[r2SCAN] monoclinic Sr₃Ag₂Sn₄ (space group C2/m): per-atom electron population of the occupied Ag(4d) states = 9.8, DOS-weighted average of E − EF over occupied Ag 4d states = -4.93 eV, per-atom electron population of the occupied Sn(5s) states = 1.6, DOS-weighted average of E − EF over occupied Sn 5s states = -7.24 eV, per-atom electron population of the occupied Sn(5p) states = 3.4, DOS-weighted average of E − EF over occupied Sn 5p states = -2.03 eV
[r2SCAN] monoclinic Au₈Al₂Ge (space group C2/m): per-atom electron population of the occupied Ge(4p) states = 2.9, DOS-weighted average of E − EF over occupied Ge 4p states = -4.05 eV
[r2SCAN] hexagonal KZn(CO₃)F (space group P-6c2): per-atom electron population of the occupied K(3p) states = 6.0, normalized first moment of the occupied K 3p projected density of states about the VBM = -11.08 eV, per-atom electron population of the occupied Zn(3d) states = 10, normalized first moment of the occupied Zn 3d projected density of states about the VBM = -3.96 eV, per-atom electron population of the occupied C(2p) states = 1.4, normalized first moment of the occupied C 2p projected density of states about the VBM = -6.03 eV
[r2SCAN] CaPd4SnP2 (space group P4/mmm): per-atom electron population of the occupied Pd(4d) states = 9.3, DOS-weighted average of E − EF over occupied Pd 4d states = -3.57 eV, per-atom electron population of the occupied Sn(5s) states = 1.5, DOS-weighted average of E − EF over occupied Sn 5s states = -8.00 eV, per-atom electron population of the occupied Sn(5p) states = 2.7, DOS-weighted average of E − EF over occupied Sn 5p states = -3.68 eV
[r2SCAN+U+rVV10] triclinic W₄PCl₁₁ (space group P1): per-atom electron population of the occupied W(5d) states = 4.5, normalized first moment of the occupied W 5d projected density of states about the VBM = -3.24 eV, per-atom electron population of the occupied P(3p) states = 3.5, normalized first moment of the occupied P 3p projected density of states about the VBM = -4.02 eV, per-atom electron population of the occupied Cl(3p) states = 5.3, normalized first moment of the occupied Cl 3p projected density of states about the VBM = -3.65 eV
[r2SCAN+rVV10] orthorhombic AgPdSbSe₃ (space group P2₁2₁2₁): per-atom electron population of the occupied Ag(4d) states = 9.8, normalized first moment of the occupied Ag 4d projected density of states about the VBM = -3.92 eV, per-atom electron population of the occupied Pd(4d) states = 9.0, normalized first moment of the occupied Pd 4d projected density of states about the VBM = -2.88 eV, per-atom electron population of the occupied Sb(5s) states = 1.9, normalized first moment of the occupied Sb 5s projected density of states about the VBM = -8.65 eV
[r2SCAN] orthorhombic TiTa₂C₃ (space group Immm): per-atom electron population of the occupied Ti(3d) states = 2.7, DOS-weighted average of E − EF over occupied Ti 3d states = -3.91 eV, per-atom electron population of the occupied Ta(5d) states = 3.7, per-atom electron population of the occupied C(2p) states = 3.4, DOS-weighted average of E − EF over occupied C 2p states = -4.51 eV
[r2SCAN+rVV10] monoclinic Rb₃La₂AcTe₆ (space group C2/m): per-atom electron population of the occupied Ac(5f) states = 0.4, normalized first moment of the occupied Ac 5f projected density of states about the VBM = -1.91 eV, per-atom electron population of the occupied Te(5s) states = 1.7, normalized first moment of the occupied Te 5s projected density of states about the VBM = -9.46 eV, per-atom electron population of the occupied Te(5p) states = 4.8, normalized first moment of the occupied Te 5p projected density of states about the VBM = -1.12 eV